Calculated properties

According to HSE06, Ba at the As position in α-As2Se3 (4e site, 3 × Se at avg. 2.42 Å, all Δμ = 0 vs. the pure elements) (remark: not checked against measurements) has a ΔHf (EF = E_VBM + Eg/2) of -2.95 eV, a q minimizing the formation energy E_f(q) at EF = Eg/2 above the VBM of -1 e, a defect formation energy of the +1 charge state for EF at the valence band edge of -3.85 eV and a defect formation energy of the -1 charge state for EF at the valence band edge of -1.94 eV.